Crystal	Case	Theory	Remark	⁶⁷Zn NMR quadrupolar coupling parameter C_Q [MHz]
amorphous InGaZnO<sub>4</sub> cooled from the melt at 3 K/ps	Zn atom (bonded to 4 O; 2.26 Å from the defect) at interstitial H (charge +1; as a hydroxyl; nearest metals Zn at 2.3 Å, Ga at 2.4 Å, Zn at 2.4 Å, In at 2.6 Å and Zn at 2.7 Å)	HSE06 on r²SCAN geometries	such values missed their lab check; a learned potential made the glass	13.8